Rb2NaNbO4 (rubidium sodium niobium oxide) (space group I-42m) by DFT (PBEsol) → crystallographic density D_x 3.519 g/cm3, mean nearest-neighbour distance 2.138 Å, unit cell dimension a 5.240 Å, c 12.06 Å, average of the 4 shortest interatomic distances from the Na site 2.435 Å
intermetallic Y2PdMn3Sn4 (space group P-4m2) by r2SCAN meta-GGA (remark: doubtful: two programs disagree under PBEsol) → crystallographic density D_x 6.836 g/cm3
S4 Se2 Sn2 Zr1 (space group C2/m) by HSE06+D3 → crystallographic density D_x 4.645 g/cm3, mean nearest-neighbour distance 2.591 Å, unit cell dimension a 19.24 Å, lattice constant b 3.694 Å, c 6.188 Å, conventional-cell β 91.43 deg
intermetallic Zr6MnAu (space group Cmmm) by r2SCAN meta-GGA → crystallographic density D_x 8.089 g/cm3, mean nearest-neighbour distance 2.883 Å
Cl1 F6 Li1 (space group R-3) by HSE06 hybrid DFT → crystallographic density D_x 2.237 g/cm3, mean nearest-neighbour distance 1.815 Å, unit cell dimension a 8.703 Å, c 5.309 Å, average of the 12 shortest interatomic distances from the Li site 2.747 Å
NiTiO3 (nickel titanium oxide) (space group R3) by r2SCAN meta-GGA → crystallographic density D_x 5.084 g/cm3, mean nearest-neighbour distance 1.911 Å, unit cell dimension a 5.037 Å, c 27.57 Å [measured: NiTiO3 (R-3): density 5.097 g/cm³]
WAs2 (tungsten arsenide) (space group Pa-3) by r2SCAN meta-GGA → crystallographic density D_x 9.356 g/cm3, mean nearest-neighbour distance 2.568 Å, unit cell dimension a 6.188 Å, shortest interatomic distance involving W 2.568 Å
ScMnSi (space group Pnma) by DFT (PBEsol) → crystallographic density D_x 4.718 g/cm3, mean nearest-neighbour distance 2.484 Å, unit cell dimension a 6.586 Å, lattice constant b 3.631 Å, c 7.534 Å, average of the 9 shortest interatomic distances from the Si site 2.590 Å [measured: ScMnSi (Fe2P type, P-62m): density 4.44 g/cm³ (X-ray density, X-ray diffraction)]
URhSi5 (space group P4/mmm) by DFT (PBEsol) → crystallographic density D_x 7.353 g/cm3, mean nearest-neighbour distance 2.552 Å, unit cell dimension a 3.996 Å, c 6.807 Å, average distance from the Si site to its first coordination shell 2.770 Å
Sc3Ag2In (space group P4/mmm) by DFT (PBEsol) → crystallographic density D_x 6.390 g/cm3, mean nearest-neighbour distance 2.943 Å, unit cell dimension a 3.400 Å, c 10.46 Å, average of the 14 shortest interatomic distances from the Ag site 3.141 Å
intermetallic Hf3VFe8 (space group R3m) by r2SCAN meta-GGA (remark: doubtful) → crystallographic density D_x 10.16 g/cm3, mean nearest-neighbour distance 2.585 Å, unit cell dimension a 4.926 Å, c 24.10 Å, average of the 16 shortest interatomic distances from the V site 2.906 Å
L12 FePt3 (space group Pm-3m), under biaxial strain of -1.6% in the (001) plane by DFT (PBEsol) (remark: not the ground state) → crystallographic density D_x 18.82 g/cm3, mean nearest-neighbour distance 2.683 Å, minimum first-shell distance around Fe 2.683 Å, maximum first-shell Fe–neighbour separation r_max 2.731 Å, out-of-plane strain normal to (001) 1.841 % [measured: unstrained FePt3 (isoferroplatinum, Pm-3m): density 18.41 g/cm³ (calculated from X-ray cell)]
P1 Te1 Y1 Zn1 (space group R-3m) by HSE06+D3 → crystallographic density D_x 5.146 g/cm3, mean nearest-neighbour distance 2.698 Å, unit cell dimension a 4.110 Å, c 41.40 Å, average of the 3 shortest interatomic distances from the Te site 2.927 Å
C17H10N5O8Se4 (space group P-1) by rVV10 → crystallographic density D_x 2.283 g/cm3, mean nearest-neighbour distance 1.253 Å, unit cell dimension a 9.383 Å, lattice constant b 11.13 Å, c 11.80 Å, average of the 2 shortest interatomic distances from the Se site 1.896 Å
InPbSb (indium lead antimonide) (space group R3m) by r2SCAN meta-GGA → crystallographic density D_x 7.718 g/cm3, mean nearest-neighbour distance 3.064 Å, unit cell dimension a 4.433 Å, c 33.66 Å, average of the 6 shortest interatomic distances from the Pb site 3.253 Å
intermetallic YPdGa (space group P-62m) by r2SCAN meta-GGA → crystallographic density D_x 7.492 g/cm3, mean nearest-neighbour distance 2.770 Å, unit cell dimension a 7.334 Å, c 3.783 Å, average of the 4 shortest interatomic distances from the Ga site 2.718 Å
intermetallic WTa2Al8 (space group C2/m) by r2SCAN meta-GGA → crystallographic density D_x 7.420 g/cm3, mean nearest-neighbour distance 2.684 Å, unit cell dimension a 9.290 Å, lattice constant b 3.781 Å, c 9.927 Å, conventional-cell β 102.1 deg
As1 Au1 Se2 Y4 (space group P-1) by r2SCAN meta-GGA → crystallographic density D_x 6.615 g/cm3, mean nearest-neighbour distance 2.890 Å, unit cell dimension a 8.117 Å, lattice constant b 8.217 Å, c 8.253 Å
intermetallic HfMnAu6 (space group C2/m) by r2SCAN meta-GGA → crystallographic density D_x 16.76 g/cm3, mean nearest-neighbour distance 2.879 Å, unit cell dimension a 9.067 Å, lattice constant b 4.172 Å, c 8.380 Å, conventional-cell β 117.8 deg
Hg4 Se2 Te3 Zn1 (space group I-4m2) by DFT (PBEsol) → crystallographic density D_x 7.551 g/cm3, mean nearest-neighbour distance 2.683 Å, unit cell dimension a 4.444 Å, c 31.38 Å, average of the 4 shortest interatomic distances from the Zn site 2.648 Å
intermetallic Sr3Mg4La (space group P4/mmm) by r2SCAN meta-GGA → crystallographic density D_x 2.930 g/cm3, mean nearest-neighbour distance 3.553 Å, unit cell dimension a 4.130 Å, c 16.58 Å, average of the 14 shortest interatomic distances from the Sr site 3.851 Å
Cu2CdPbTe4 (space group I-42m) by r2SCAN meta-GGA → crystallographic density D_x 6.380 g/cm3, mean nearest-neighbour distance 2.659 Å, unit cell dimension a 6.300 Å, c 12.55 Å, average of the 4 shortest interatomic distances from the Pb site 2.923 Å
CeWO4 (space group C2/c) by DFT (PBEsol) → crystallographic density D_x 8.457 g/cm3, mean nearest-neighbour distance 1.979 Å, unit cell dimension a 6.757 Å, lattice constant b 11.30 Å, c 5.074 Å, conventional-cell β 128.1 deg
AuCuIn2Si4 (gold copper indium silicide) (space group P3m1) by r2SCAN meta-GGA → crystallographic density D_x 6.531 g/cm3, mean nearest-neighbour distance 2.559 Å, unit cell dimension a 3.901 Å, c 11.62 Å, average distance from the Si site to its first coordination shell 2.665 Å
V3NiCo4Si4 (vanadium nickel cobalt silicide) (space group Pm) by r2SCAN meta-GGA (remark: doubtful) → crystallographic density D_x 6.568 g/cm3, mean nearest-neighbour distance 2.316 Å, unit cell dimension a 5.800 Å, lattice constant b 3.613 Å, c 6.753 Å, conventional-cell β 90.90 deg
intermetallic BaMg2LaCu (space group P4/mmm) by DFT (PBEsol) → crystallographic density D_x 4.363 g/cm3, mean nearest-neighbour distance 2.846 Å, unit cell dimension a 5.215 Å, c 5.435 Å, average of the 6 shortest interatomic distances from the Cu site 2.644 Å
Sn2Te (tin telluride) (space group P6_3/mmc) by r2SCAN meta-GGA → crystallographic density D_x 6.712 g/cm3, mean nearest-neighbour distance 3.078 Å, unit cell dimension a 4.202 Å, c 11.81 Å, average of the 6 shortest interatomic distances from the Sn site 3.102 Å
MgSnTe2 (space group P4/nmm) by r2SCAN meta-GGA → crystallographic density D_x 5.591 g/cm3, mean nearest-neighbour distance 2.984 Å, unit cell dimension a 4.403 Å, c 24.41 Å, average of the 6 shortest interatomic distances from the Te site 3.093 Å
CuS (space group P63mc) by r2SCAN meta-GGA → crystallographic density D_x 4.611 g/cm3, mean nearest-neighbour distance 2.231 Å, unit cell dimension a 3.580 Å, c 6.204 Å, shortest interatomic distance involving Cu 2.231 Å [measured: CuS (covellite, P63/mmc): density 4.68 g/cm³ (specific gravity)]
Ni1 P1 Sb1 Zr2 (space group P6_3/mmc) by r2SCAN meta-GGA → crystallographic density D_x 7.097 g/cm3, mean nearest-neighbour distance 2.593 Å, unit cell dimension a 3.840 Å, c 14.43 Å, average of the 6 shortest interatomic distances from the Sb site 2.906 Å
In2 Sb2 Se3 Te3 (space group R3m) by rev-vdW-DF2 → crystallographic density D_x 6.250 g/cm3, mean nearest-neighbour distance 2.908 Å, unit cell dimension a 4.163 Å, c 58.05 Å, average of the 6 shortest interatomic distances from the In site 2.885 Å
Ba1 Mg2 N4 Sr1 Zn2 (space group Amm2) by r2SCAN meta-GGA → crystallographic density D_x 4.361 g/cm3, mean nearest-neighbour distance 1.993 Å, unit cell dimension a 5.350 Å, lattice constant b 5.347 Å, c 12.25 Å, average distance from the Mg site to its first coordination shell 2.497 Å